Within harmonic transition-state theory on RPBE//rev-vdW-DF2, dissociation of adsorbed cyclo[CH(SiI2)CHCHCHCH] into adsorbed Cp and adsorbed SiI2 on Ru/Si-terminated CsCl-type RuSi(110) is found to have a log10 of the forward rate constant in s⁻¹ at 200 °C of 6.0, a log10 of the forward rate constant in s⁻¹ at 300 °C of 7.5, a log10 of the forward rate constant in s⁻¹ at 400 °C of 8.5 and a log₁₀(k_−1/s⁻¹), reverse step, per site with θ = 1 for each reacting adsorbate, T = 300 °C of 11.8.
Within ωB97X-D3(BJ), gaseous WCl4(OH) (name: tetrachloro(hydroxo)tungsten) is found to have a max. Hirshfeld spin on any one Cl atom of 0.08 and an integrated spin density on the OH ligand (Hirshfeld partitioning) of -0.01.
Within r2SCAN-D4/SMD//B3LYP-D4 with no outer waters, the formation of singlet trigonal bipyramidal [SnCl3(OH)(H2O)] from singlet octahedral [SnCl3(OH)(H2O)2] in aqueous solution (H₂O(l) used to balance the equation) (remark: not checked against measurements) is found to have a standard ΔG at 25 °C of 22.4 kJ/mol.
An O atom (bonded to 1 Ga and 3 Zn; 3.38 Å from the defect) at interstitial H (charge -1; as a hydroxyl; nearest metals Ga at 2.3 Å, Zn at 2.4 Å, In at 2.6 Å, Zn at 2.9 Å and In at 3.0 Å) in low-density amorphous InGaZnO4 (4.75 g/cm³) was studied in HSE06 on r2SCAN geometries (remark: such values missed their lab check; a learned potential made the glass; metals trap two of the electrons, and in HSE06 such forms are almost never as stable as charge +1), where its ¹⁷O QCC (C_Q) equals -1.61 MHz.